DFT results

With transition-state theory on r²SCAN+rVV10, we obtain for the reaction O-H* + InMe3 → O-InMe2* + CH4 (InMe3 = trimethylindium) at a full inhibitor layer of butanethiol (bound by BuSH + OH* → C4H9S* + H2O; 3.3 per nm²) on amorphous HfO2 with 6.7 OH per nm² (1.19 nm² cell, gas at 10 Pa) (remark: not checked against measurements; one patch of a glass that a learned potential made; with estimated vibrations) an Arrhenius parameter Ea for the rate constant from the adsorbed state at 250 °C of 0.65 eV, a log10 of the prefactor of the reaction from the adsorbed state in s⁻¹ at 250 °C of 13.2, a log10(k/s⁻¹) from the adsorbed state at 250 °C of 6.9, a lg(k_rev/s⁻¹), T = 250 °C of -6.7, an Arrhenius activation energy of the gaseous product's desorption step, 250 °C of 0.03 eV and a log10 of the pre-exponential factor for product desorption in s⁻¹ at 250 °C of 12.9.
With HSE06-D3(BJ)//r²SCAN+rVV10, we obtain for the reaction O-H* + CCTBA → O-Co2(CO)6(C6H10·H)* (CCTBA = dicobalt hexacarbonyl tert-butylacetylene) at a full inhibitor layer of (dimethylamino)trimethylsilane (bound by SiMe3(NMe2) + H* → SiC3H9* + C2H7N; 2.8 per nm²), less one molecule per cell, on amorphous SiO2 with 4.1 OH/nm² (lateral cell area: 1.45 nm²) (remark: not checked against measurements; one patch of a glass that a learned potential made; the slab has a lower form) a reaction energy from the separated reactants to the adsorbed products of 1.04 eV.
Calculations on the reaction [C4H9S]* + MoCl5 → Cl* + [C4H9S]MoCl4 at a full inhibitor layer of butanethiol (bound by BuSH → C4H9S* + ½ H2; 5.9 per nm²), less one molecule per cell, on pristine Cu(100) (lateral cell area: 1.01 nm²) with rev-vdW-DF2//r²SCAN+rVV10 (remark: not checked against measurements; the reference layer relaxed to a lower form) yield a ΔEr for non-interacting reactants going to non-interacting products of -0.34 eV.
With rev-vdW-DF2//r²SCAN+rVV10, we obtain for the reaction CoCp2 → Co(C5H5)* + C5H5* (CoCp2 = bis(cyclopentadienyl)cobalt) at a full inhibitor layer of bis(dimethylamino)dimethylsilane (bound by SiMe2(NMe2)2 → SiC6H17N2* + ½ H2; 1.9 per nm²) on bare Ru(0001) (1.57 nm² cell) (remark: not checked against measurements; from a constrained structure, not a true saddle; the inhibitors move aside, over an unknown barrier) a ΔE‡ relative to the separated reactants of 0.49 eV, an energy barrier with respect to the adsorbed state of 1.14 eV and an ETS(inhibited) − ETS(uninhibited), each at its best site of 1.52 eV.
Calculations on the reaction [C2H6N]* + AlMe3 → Me* + [C2H6N]AlMe2 (AlMe3 = trimethylaluminium) at a full inhibitor layer of bis(dimethylamino)dimethylsilane (bound by SiMe2(NMe2)2 → SiC4H12N* + C2H6N*; 1.3 per nm²) on pristine W(110) (1.48 nm² slab cell, gas phase at 10 Pa) with transition-state theory on r²SCAN+rVV10 (remark: not checked against measurements; from a constrained structure, not a true saddle; the top may be a constrained point on the way into the layer; with estimated vibrations) yield a lg(r_net / s⁻¹) per site, competing pathways excluded, T = 150 °C of -0.2, a lg(r_net / s⁻¹) per site, competing pathways excluded, T = 250 °C of -0.6 and a lg(r_net / s⁻¹) per site, competing pathways excluded, T = 350 °C of -0.8.
Calculations on the reaction O-H* + Ru(tmm)(CO)3 → O-Ru(CO)3(tmm·H)* (Ru(tmm)(CO)3 = tricarbonyl(trimethylenemethane)ruthenium) at a full inhibitor layer of pyridine (bound by pyridine → pyridine*; 1.9 per nm²), less one molecule per cell, on disordered RuO2 layer on Ru(0001), with 3.8 OH per nm² (a model of ruthenium's native oxide) (lateral cell area: 1.57 nm²) with r²SCAN+rVV10 (remark: not checked against measurements; from a constrained structure, not a true saddle; one patch of a glass that a learned potential made; the true top may be higher) yield a ΔE‡ relative to the separated reactants of -0.14 eV and an ETS(inhibited) − ETS(uninhibited), each at its best site of -0.05 eV.
With transition-state theory on r²SCAN+rVV10, we obtain for the reaction Ru(acac)2(CO)2 → Ru(acac)2(CO)* + CO (Ru(acac)2(CO)2 = bis(acetylacetonato)dicarbonylruthenium) on TiN(111), with a full layer of O in the places of the next N, and H on one O in three (1.62 nm² cell, gas at 10 Pa) (remark: this method missed its lab check on sticking probabilities; the saddle may be that of another motion; with estimated vibrations) a log10 of the prefactor of the reaction from the adsorbed state in s⁻¹ at 250 °C of 11.1 and a log10(k/s⁻¹) from the adsorbed state at 250 °C of -7.8.
Calculations on H2 adsorbed on a full inhibitor layer of (diethylamino)trimethylsilane (bound by SiMe3(NEt2) → C4H10N* + SiC3H9*; 1.3 per nm²) on pristine Mo(110) (1.54 nm² slab cell, gas phase at 10 Pa) with transition-state theory on optB88-vdW//r²SCAN+rVV10 (remark: r2SCAN+rVV10 missed its lab check on layers' densities and losses) yield a log10(equilibrium coverage) of the molecularly adsorbed species at 250 °C, as a fraction of sites and with reactions neglected of -9.7.
Calculations on the reaction Mo(CO)6 → Mo(CO)5* + CO at a full inhibitor layer of octylphosphonic acid (bound by OctPO3H2 → OctPO3H2*; 4.5 per nm²) on amorphous Al2O3 with 7.2 OH per nm² (1.11 nm² cell, gas at 10 Pa) with transition-state theory on HSE06-D3(BJ)//r²SCAN+rVV10 (remark: not checked against measurements; a structure isn't fully relaxed; from a constrained structure, not a true saddle; one patch of a glass that a learned potential made; the reference layer relaxed to a lower form; the slab has a lower form; with estimated vibrations) yield a log10(k/s⁻¹) from the adsorbed state at 250 °C of -56.8.